Computed values

Compound & Case & Method & Remark & Result \\
\hline
pristine m-HfO$_{2}$($\bar{1}$11) & ordered monolayer of the alcohol C10H5F17O (R-OH → RO* + H*, R = 1H,1H,2H,2H-perfluorodecyl, H* on a surface anion), Γ = 2.29 molecules nm⁻², 1/cell & optB88-vdW on rev-vdW-DF2 geometries & not checked against measurements & reaction energy per molecule (from the uncoated surface and the gas, negative if favourable) -2.80 eV \\
bare Ta(110) & ordered monolayer of the phosphonic acid C10H6F17O3P (R-PO(OH)2 → RPO3H* + ½ H2, R = 1H,1H,2H,2H-perfluorodecyl), 2.61 molecules per nm², 1 per cell & r²SCAN+rVV10 on rev-vdW-DF2 geometries & not checked against measurements & reaction energy per molecule (from the uncoated surface and the gas, negative if favourable) -4.07 eV; work function of the uncoated surface 5.02 eV \\